First-principles data

[r2SCAN] Cu substituting for Si at the Σ5 (310)[001] symmetric tilt grain boundary in diamond-cubic Si, substituting on the most open Si site, charge 0, one solute atom per 0.94 nm² (remark: not checked against measurements): energy change on moving the solute from a substitutional site in bulk Si to the segregation site = -0.14 eV